First-principles data

Q: What does RPBE//r²SCAN+rVV10 give for the etch step *MoOF2 + *F → MoOF3(g) (the Mo is an adatom, and takes F from the terrace) on Mo(110) whose terrace holds 0.9 F atoms per nm² (surface area of 1.12 nm² per cell) (remark: not checked against measurements)?
A: The kinetic barrier is 0.43 eV.

Q: What does a collision-limit estimate on ωB97M-V//PBE0-D3(BJ) give for the gas-phase reaction GeCl2(NMe2)2 → GeCl2(NMe2) + NMe2 (remark: not checked against measurements)?
A: The log10 k_∞ (s⁻¹), upper bound, 200 °C is -11.9, the log10 k_∞ (s⁻¹), upper bound, 300 °C is -6.2 and the log10 k_∞ (s⁻¹), upper bound, 400 °C is -2.3.